Simulation summary

According to HSE06-D3(BJ)//r²SCAN+rVV10, the reaction O-SiMe(OMe)2* + H2O → O-SiMe(OH)(OMe)* + MeOH (co-reactant's ligand exchange; following O-H* + SiMe(OMe)3 → O-SiMe(OMe)2* + MeOH; the grafted Si is bonded to one O of the surface) on (101) face of α-cristobalite (SiO₂) bearing 4.9 single silanols (≡Si–OH) per square nanometre (simulation cell of area 1.63 nm²) has a post-reaction slab LUMO (vs. vacuum, any volatile product removed) of -1.27 eV.
According to r²SCAN+rVV10, the reaction Sn-O + HBr → Sn-Br + H-O of one molecule with one Sn-O bond in amorphous phase of SnO₂ (average of 3 typical bonds) (remark: this method missed its lab check on reaction energies; a learned potential made the glass; the search is unsure in glasses with a metal; many such bonds gave no path; at some sites it includes a lasting rearrangement of the glass) has a ΔrE relative to the infinitely separated molecule and glass, negative if exoergic of 2.29 eV.
At the PBE0-D3(BJ)//ωB97X-D3(BJ) level, Cu(Me-amd) + H → Cu(CH₃NC(CH₂)NCH₃) + H₂ in the gas phase (Me-amd: N,N'-dimethylacetamidinate) (remark: the same calculation in ωB97M-V missed its lab check on activation energies) shows a 298 K activation enthalpy for the doublet channel measured from the separated-reactant asymptote of 17.2 kJ mol⁻¹.
At the GGA-PBEsol level, Ti diffusion along the coincidence interface of Ru(0001) with Ta-terminated WC-type TaN(0001) (periodic interface cell with 16:13 surface cells, 13.9° between the lattices, TaN strain 2.2% × 2.2%) (remark: the same calculation in r2SCAN missed its lab check; an idealized interface) shows a segregation energy relative to the most stable site in bulk Ru (negative = favourable) of -0.21 eV.
At the HSE06 level, strontium substituting for hafnium (SrHf) in HfO₂ (Pca2₁) (charge -1, spin 1/2, about C1 symmetry, nucleus: O with 1 O at 2.07 Å, 2 Hf at 2.08 Å and 1 Sr at 2.33 Å, with the most spin) (remark: this charge is never the stable one; the electron may be partly the host's own) shows an isotropic ¹⁷O HFCC of -54.8 MHz, an electron–nuclear dipolar coupling constant T for ¹⁷O (A∥ = A_iso + 2T) of -97.1 MHz, a ¹⁷O NQCC of -10.0 MHz, a quadrupole asymmetry parameter of 0.39, an atomic spin population (Voronoi partitioning) of 0.598 electrons and a s-orbital spin population in the atom's PAW sphere of 0.011 electrons.
At the LDA level, perovskite BaTiO3 with 2 Gd for Ba and 1 Ba vacancy in 8 formula units (lowest arrangement found, stress-free, space group P4mm, pseudocubic axes a ≤ b ≤ c, single domain at 0 K and fixed strain) (remark: the same calculation in r2SCAN+rVV10 missed its lab check; functionals give different forms of the perovskite cell; the cell is polar, so this may be a frozen ferroelectric's response) shows an isotropic average of the static dielectric tensor of 49.6, a static k-value in the a direction of 64.2, a static relative permittivity along the b axis of 64.2 and a static permittivity parallel to the c axis of 20.4.
According to LDA on r²SCAN+rVV10 geometries, a short-circuited VN(110)/Hf₀.₅Zr₀.₅O₂(001)/VN(110) capacitor with a ferroelectric Pca2_1 film (8 cation planes thick, ordered alloy, rock-salt VN strained to fit the film, single domain, polarization counted from cubic fluorite) (remark: not checked against measurements; the electrode is strained by up to 6.4%; an electrode reconstructed; an interface reacted) has an Ez in the film (+z along the out-of-plane polarization) of -0.6 MV/cm.
At the HSE06 level, one C atom replacing Si in the vicinity of the Al₂O₃/4H-SiC(0001) interface (depth 3.4 Å in 4H-SiC from interface 1, Si-face (0001) 4H-SiC/Al₂O₃, 4-fold C-coordinated site) (remark: one site in one model; one charge is only metastable; this method missed its lab check; includes rebonding) shows a configuration coordinate displacement ΔQ for the 0/-2 transition of 5.4 amu^½ Å.